- orthorhombic cobaltous chromate in Cmcm, No. 63: r²SCAN+U modulus of rigidity 47 GPa, E-modulus 117 GPa
- Ca2CrSbO6 in P-31c, double counting: following, kelvin: 600: PBEsol+DMFT at 600 K spectral weight on magnetic ions normalised to the total at the poorer edge of the DMFT energy gap, assigned 0 if there is no gap or a broad band sets it 83 %, mean long-time local moment on chromium in dynamical mean-field theory 3.0 Bohr magnetons
- trigonal arsenous iodide in P-3, No. 147: r²SCAN+D4 net magnetization 0.0 μB/atom
- cubic Ba<sub>2</sub>HgGe in Fm-3m, No. 225: r²SCAN+rVV10 modulus of rigidity 22 GPa, E-modulus 53 GPa